{"compound": "K2HgSiSe4", "space_group": "No. 121", "method": "r²SCAN+rVV10", "atomic volume [Å³ per atom]": 27}